| compound | space group | case | expt. | theory | result |
|---|---|---|---|---|---|
| Th3PN3 | R3m | - | - | r2SCAN meta-GGA | net magnetization 0.00 μB per atom |
| GaAl(PO4)2 | C2 | - | - | HSE06+D3 | computed bandgap 7.06 eV |
| V5B6 | Cmmm | - | - | linear response in r2SCAN | electron-phonon coupling parameter λel-ph 0.24 |
| chalcopyrite-type zinc tin antimonide | - | - | density = 5.752 g/cm³ (chalcopyrite, X-ray) | r2SCAN meta-GGA | density ρ 5.63 g/cm³; signed distance to the hull of all other phases (positive above) -38 meV per atom; energy of cohesion 2.57 eV atom⁻¹ |
| LaBiMn4O12 | P-31m | - | - | r2SCAN+U | bulk elastic modulus 173 GPa |
| Sc3SbSe2 | C2/c | - | - | r2SCAN meta-GGA | cell volume per atom 22.1 A^3/atom |
| Zn2SnSiN4 | Pmn2_1 | - | - | r2SCAN meta-GGA | r2SCAN Boltzmann-transport lattice thermal conductivity κl along the best-conducting direction at 300 K 41.22 W/(m·K) |
| BaSbO2Cl | Cmcm | - | - | r2SCAN meta-GGA | net magnetization 0.00 μB per atom |
| Ta2Cr3Si | P63/mmc | (10-12) surface, no spin | - | r2SCAN meta-GGA | specific surface energy 3.52 J/m² |
| ScWC2 | R-3m | - | - | Eliashberg theory (on r2SCAN's linear response, with PBEsol's spin-orbit correction) | coherence length ξ of the defect-free superconductor from r2SCAN, with any correction for spin-orbit interaction 13 nm; r2SCAN λ⟨ω²⟩ with spin-orbit correction where applied 1704 meV²; logarithmically averaged phonon energy ħω_log 12.9 meV |
| Co3Pd4 | C2/m | - | - | Meep, on r2SCAN | extinction ratio of the wire-grid polariser at a wavelength of 365 nm 26.3 dB; wire-grid transmittance T at λ = 365 nm 69 % |
| Cu4MnTe4 | C2/m | - | - | r2SCAN+U | bulk elastic modulus 46 GPa |
| K2Fe4O7 | P-31m | temperature: 300, mass of: K, mass: 7.0 | - | Boltzmann equation in the hybrid HSE06, with K's mass set to 7 | average fractional linewidth Γ/ω at T = 300 K from the HSE06 phonon BTE with a fictitious mass for one atomic species 3.02 %; coherence fraction κC/κL at 300 K (HSE06 phonon BTE, one element's mass changed) 9.54 %; Γ_4ph/Γ_total of heat-carrying modes (300 K, BTE, HSE06, modified mass for one element) 9.1 %; 50% heat accumulation mean free path Λ50 at 300 K from the Boltzmann transport equation (HSE06, mass substitution on one element) 33.8 nm |
| chalcopyrite cadmium tin diphosphide | - | - | - | strained cells' stresses (r2SCAN+rVV10) | AMSET input longitudinal modulus 109 GPa |
| GeMoO4 | Cmmm | - | - | HSE06 hybrid DFT | cell volume per atom 10.1 A^3/atom |
| RbNaZn3O4 | Cm | - | - | r2SCAN meta-GGA | cell volume per atom 13.7 A^3/atom |